Computed values

At the r2SCAN+SOC level, In substituting for Ga in Rh7Ga (space group Fm-3m) (1 in 4) shows a mean density of states in a window of roughly ±0.4 eV centred on E_F of 0.998 states/eV per atom.
At the r2SCAN+D3(BJ) level, a sheet of SnSe2 (space group R-3m) (3 layers) shows a cleaving energy of 0.29 J/m2.